{"compound": "glassy InGaZnO4", "system": "O atom (bonded to 2 In, 1 Ga and 1 Zn; 2.97 Å from the defect) at an O vacancy holding one H (charge -1; as H on metal; the missing O was bonded to 3 In and 1 Zn; nearest metals Zn at 1.7 Å, In at 2.0 Å, In at 2.3 Å, In at 2.3 Å and Zn at 3.0 Å)", "method": "HSE06 on r2SCAN geometries", "remark": "such values missed their lab check; a learned potential made the glass; it may ionize in a larger cell; metals trap two of the electrons, and in HSE06 such forms are almost never as stable as charge +1", "C_Q (e²qQ/h) of ¹⁷O [MHz]": 1.80}